First-principles data

Crystal  Case  Functional  Remark  Segregation energy with respect to the interstitial solute in bulk Ru (negative if bound) [eV]
C impurity at the (101̄3) symmetric tilt boundary with [12̄10] tilt axis in hexagonal close-packed Ru  minimum-energy interstitial configuration, one solute per 0.67 nm²  r2SCAN meta-GGA  this method missed its lab check  -1.34